Calculated properties

CCSD(T)//ωB97X-D3(BJ) predicts that the gas-phase dissociation SiF(SH) → SiF + SH (remark: not checked against measurements) has a bond strength (BDE, 0 K) of 3.72 eV.

r²SCAN+rVV10//rev-vdW-DF2 gives the surface reaction SiCl2N(C(CH3)(NCH3))(CH3)(ads) → SiClN(C(CH3)(NCH3))(CH3)(ads) + Cl(ads) on CoSi(100) (Co/Si termination) (remark: the same calculation in rev-vdW-DF2 missed its lab check; the slab's lower magnetic state isn't used) an activation energy from the adsorbed reactant of 0.77 eV.

RPBE//r²SCAN+rVV10 gives the removal of one surface atom as GeH2(g) on H adsorbed on clean Ge(100)-p(2×2) with tilted dimers, 1.6 atoms/nm² (1.28 nm² cell) (remark: not checked against measurements; an upper bound) a lowest removal energy found among the sites, with any ligands supplied by the surface of 3.50 eV.

ωB97M-V//r²SCAN+rVV10 gives the reaction O-Zr(C5H5)(NMe2)2* + O → O-Zr(C5H5)(NMe2)(NMeCH2)* + OH (hydrogen abstraction by a radical; following O-H* + ZrCp(NMe2)3 → O-Zr(C5H5)(NMe2)2* + HNMe2; the grafted Zr is bonded to two O of the surface) on hydroxylated monoclinic ZrO2(-111) with 4.5 bridging OH/nm² (1.33 nm² cell) (remark: not checked against measurements) an energy of reaction between isolated reactants and isolated products of -0.81 eV.

r²SCAN+rVV10 predicts that a shorted capacitor of tetragonal (P4mm) KNbO3 (001) between TiN(001) electrodes (17 cation planes thick, ending in KO, rock-salt TiN strained to fit the film, abrupt single-domain model, polarity named as it started) (remark: not checked against measurements; the electrode is strained by up to 6.0%; the film lost most of its polarization as it relaxed) has an εzz at the film center (relative to bulk at the same in-plane lattice) of -0.9 %.

transition-state theory on HSE06-D3(BJ)//r²SCAN+rVV10 gives MoOCl4 adsorbed on a full inhibitor layer of butylphosphonic acid (bound by BuPO3H2 + OH* → PC4H10O3* + H2O; 3.4 per nm²), less one molecule per cell, on amorphous SiO2 with 4.1 OH per nm² (1.45 nm² cell, gas at 10 Pa) (remark: not checked against measurements; one patch of a glass that a learned potential made; the slab has a lower form; with estimated vibrations) a base-10 logarithm of the equilibrium fractional coverage of the intact adsorbate at 400 °C, without reactions of -2.5.

LAK on r²SCAN geometries predicts that an O atom (neighbours Ga at 1.83 Å (which has 4 O), In at 2.09 Å (4 O), In at 2.12 Å (5 O); 2.57 Å from the defect) at an O vacancy holding one H (charge 0; as H on metal; the missing O was bonded to 3 In; nearest metals In at 2.0 Å, In at 2.3 Å, In at 2.5 Å, In at 3.0 Å and In at 3.5 Å) in amorphous phase of In-Ga-Zn-O with 3:2:1 cation stoichiometry (remark: not checked against measurements; a learned potential made the glass; it may ionize in a larger cell; this form is never the stable one in HSE06) has an isotropic component of the ¹⁷O hyperfine tensor of -43.4 MHz, a ¹⁷O hyperfine principal value (smallest in magnitude) of -36.7 MHz, a ¹⁷O hyperfine principal value (intermediate in magnitude) of -37.0 MHz and a largest-magnitude principal value of the ¹⁷O hyperfine tensor of -56.4 MHz.

r²SCAN ΔSCF on r²SCAN+rVV10 geometries predicts that a Cl atom (in Cl3Zr; bonded to Zr, and to Hf of the surface; Cl-Zr 2.61 Å, Cl-surface Hf 2.71 Å) of the adsorbed product of the step O-H* + ZrCl4 → O-ZrCl3* + HCl on hydroxylated monoclinic HfO2(-111), with 2.3 terminal OH and 2.3 bridging OH per nm² (coverage 0.76 per nm²) (remark: its lab check passed, but had no case like this; the product may have lower forms) has a binding energy Eb of the chlorine 2p3/2 level with respect to the vacuum level of the surface without adsorbates (calibrated to one measured line) of 203.50 eV.

HSE06 (partly with r²SCAN force constants) + T-matrix and Boltzmann transport gives the point defect H_C in diamond (C) (neutral, 1 unpaired electron, H relaxed off the site, 1e20 defects/cm³) (remark: the same calculation in r2SCAN missed its lab check; leaves out scattering by the defect's spin or reorientation; from a small supercell, whose images affect the defect strongly) a phonon thermal conductivity at 300 K with the defect's mass mismatch but unchanged force constants of 1850 W m⁻¹ K⁻¹ and a κ_lat at 300 K with the defect modeled as a pure force-constant perturbation of 698 W m⁻¹ K⁻¹.

DLPNO-CCSD(T)/CBS//B3LYP-D4 plus ωB97M-V/SMD solvation with no outer waters gives the aqueous equilibrium [TaO(OH)3(H2O)2] + H3PO4 ⇌ [Ta(HPO4)(OH)3(H2O)2] + H2O (ligand, in any protonation state: phosphate) (remark: not checked against measurements, and ωB97M-V/SMD's mean absolute error on binding constants is 8.1 log units) a log Keq at 25 °C of 3.8.

transition-state theory with Eckart tunneling on PW6B95-D3(BJ)//ωB97X-D3(BJ) gives the ligand redistribution RhCl(CO)2(g) + SiH2Cl2(g) → RhH(CO)2(g) + SiHCl3(g) (remark: not checked against measurements; overstated, as the saddle lies below the reactants) a log10 of the high-pressure-limit rate constant (cm³ molecule⁻¹ s⁻¹) at 100 °C of -9.6, a log10 of the high-pressure-limit rate constant (cm³ molecule⁻¹ s⁻¹) at 200 °C of -10.1, a log10 of the high-pressure-limit rate constant (cm³ molecule⁻¹ s⁻¹) at 300 °C of -10.8 and a log10 of the high-pressure-limit rate constant (cm³ molecule⁻¹ s⁻¹) at 400 °C of -11.4.

scalar-relativistic r²SCAN gives the Zn + Tc system (two neutral atoms in free space) (lowest electronic state found, relative to the separate atoms) (remark: not checked against measurements) a potential energy of interaction with the atoms 0.7 Å apart of 584.1 eV, a potential energy of interaction with the atoms 0.8 Å apart of 342.3 eV and a potential energy of interaction with the atoms 0.9 Å apart of 210.5 eV.

r²SCAN on r²SCAN+rVV10 geometries predicts that a surface Ru atom (bonded to 9 Ru, and to S of the adsorbate; 1.2 Å below the adsorbate-free surface's top heavy atom) beside intact adsorbed EtSH on Ru(0001)-p(2×2)-O (θ = 1/4, hcp sites) (coverage 0.99 per nm²) has a Bader charge on Ru in the ground state of 0.04 e and a Bader charge on core-ionised Ru, counting the hole's positive charge of -0.25 e.

DD-PBE0 on HSE06 geometries gives the point defect Rh_i in Si (charge 0, spin 1/2, about C2v symmetry) (remark: sensitive to the k-mesh) a spin population summed over all Rh atoms of 0.38 electrons and a spin population summed over all Si atoms of 0.63 electrons.

DD-r²SCAN gives a vacancy of Ga next to interstitial H in wurtzite GaN in P63mc (net spin 1 μB at charge -1 and 0 μB at charge -2) (remark: such values missed their lab check) a lattice relaxation energy in charge state -1, starting from the relaxed structure of charge state -2 of 0.60 eV, a mean number of phonons emitted (Huang–Rhys factor) on relaxing in charge state -1 from the charge -2 geometry of 14, an effective harmonic phonon energy of the q = -1 potential energy curve in the -1/-2 configuration coordinate diagram of 36 meV, a lattice relaxation energy in charge state -2, starting from the relaxed structure of charge state -1 of 0.69 eV, a mean number of phonons emitted (Huang–Rhys factor) on relaxing in charge state -2 from the charge -1 geometry of 16 and an effective harmonic phonon energy of the q = -2 potential energy curve in the -1/-2 configuration coordinate diagram of 39 meV.

r2SCAN gives an O atom (bonded to 1 In and 3 Zn at 1.87 to 2.17 Å) in amorphous In-Ga-Zn oxide (In:Ga:Zn = 2:1:2) (defect-free, quenched sample 2) (remark: such values missed their lab check; a learned potential made the glass) a C_Q (e²qQ/h) of ¹⁷O of 1.76 MHz and an electric-field-gradient (EFG) asymmetry η of 0.89.